DFT results

[r²SCAN] Ca3ZnTe4 (P-43m): ε_∞ (r2SCAN) = 4.72
[r²SCAN] In3SbSe6 (C2/m): ε_∞ (r2SCAN) = 9.68
[r²SCAN] Mg2InSbN4 (Pmn2_1): ε_∞ (r2SCAN) = 5.46
[r²SCAN] Mg2ZrO4 (C2/m): ε_∞ (r2SCAN) = 3.29
[r²SCAN] CaTiN2 (P4/nmm): ε_∞ (r2SCAN) = 7.41
[r²SCAN] Zr2O(AsO4)2 (C2/m): ε_∞ (r2SCAN) = 3.44
[r²SCAN] Ca5Si2N6 (C2/c): ε_∞ (r2SCAN) = 4.81
[r²SCAN] YWN2 (P-1): ε_∞ (r2SCAN) = 21.65